Computed values

At the DFT-PBE level, magnesium lutetium oxide (MgLu2O4) (I4/mmm) (under 1.5 GPa) (remark: doubtful; without LO-TO splitting) shows a highest-frequency Γ mode without LO–TO splitting of 863 1/cm.
At the PET-OMAD-S (machine-learned potential) level, lanthanum platinum cadmium germanide (La2PtCdGe2) (P-6m2) (remark: without LO-TO splitting) shows a highest-frequency Γ mode without LO–TO splitting of 221 1/cm.
According to PET-OMAD-S (machine-learned potential), intermetallic Ag6ZnTl (P4/mmm) (remark: without LO-TO splitting) has a highest-frequency Γ mode without LO–TO splitting of 169 1/cm.
At the MACE-MPA-0 (machine-learned potential) level, SnSrTi2O6 (P4mm) (remark: doubtful: it relaxed to a cell whose proportions differ from the given one's by over 8%; without LO-TO splitting) shows a highest-frequency Γ mode without LO–TO splitting of 851 1/cm.